{"formula": "AuAgCu2", "sg": "Pmmm", "case": "(110) surface, 8.8 Å film", "xc": "rVV10", "work function [eV]": 5.07}
{"formula": "WC-type HfS", "sg": "No. 187", "case": "(11-20) surface plane, 11.7 Å thin film", "xc": "LDA", "work function [eV]": 3.93}
{"formula": "orthorhombic ReWSe4", "sg": "No. 59", "case": "freestanding sheet, 2 ML", "xc": "r2SCAN", "work function [eV]": 4.21}
{"formula": "Y2ScZr3N6", "sg": "C2/m", "case": "(010) surface, 14.7 Å film", "xc": "LDA", "work function [eV]": 2.86}
{"formula": "BSe", "case": "neutral B-on-Se antisite (BSe) in a sheet, periodic cell with 36 atoms", "xc": "TM", "remark": "doubtful", "work function [eV]": 5.63}
{"formula": "Au2In", "sg": "I4/mcm", "case": "(101) surface, 6.8 Å film", "xc": "LDA", "work function [eV]": 4.67}
{"formula": "ReB2-type WB2", "sg": "No. 194", "case": "(10-10) surface plane, 5.0 Å thin film", "xc": "r2SCAN", "work function [eV]": 4.56}
{"formula": "Ti2Mo2Ru", "sg": "I4/mmm", "case": "(110) surface, 8.7 Å film", "xc": "WC", "work function [eV]": 4.09}